Cd3S2Se (space group P3m1) (at 3 GPa) was studied in GW (G₀W₀@PBEsol), where its calculated band-gap energy equals 1.42 eV. Within DFT (LDA), VBiC2 (space group R3m) is found to have a calculated band-gap energy of 0.18 eV. Within HSE06@PBE, α-HGaO2 (space group Pnma) is found to have a calculated band-gap energy of 5.36 eV. Experimentally, HGaO2 (α, Pnma) has an optical gap of 5.27 eV (direct allowed transition, sol-gel dip-coated film on quartz, UV-VIS absorption). Within GW (G₀W₀@PBE), half-Heusler PtHfGe (space group F-43m) is found to have a calculated band-gap energy of 1.49 eV. In6GaP5As2 (space group I4mm) (+1.6% biaxial strain in the (001) plane) was studied in WC, where its calculated band-gap energy equals 0.00 eV. Within LAK, NbY3O7 (space group Cmmm) (lattice parameters set to La3NbO7 values) is found to have a calculated band-gap energy of 3.18 eV. Within mBJ, Ag6SiCrO8 (space group R3) (on the lattice of Ag6SiMoO8) (remark: doubtful) is found to have a calculated band-gap energy of 1.05 eV. Within HSE06@PBE, GaN5O14 (space group I-4) (at 1.5 GPa) is found to have a calculated band-gap energy of 4.12 eV. Within HSE06@PBE, SnHfPb2O6 (space group P4/m) ((001)-plane biaxial strain: -2.25%) is found to have a calculated band-gap energy of 3.25 eV. Within DFT (PBEsol), a 2D form of ScSbS3 is found to have a calculated band-gap energy of 1.34 eV. Within HSE06@PBE, Sn3ZnO4 (space group P4mm) is found to have a calculated band-gap energy of 0.98 eV. Cd2Mg2SSeTe2 (space group Pmm2) ((001)-plane biaxial strain: -1%) was studied in DFT (PBE), where its calculated band-gap energy equals 1.10 eV.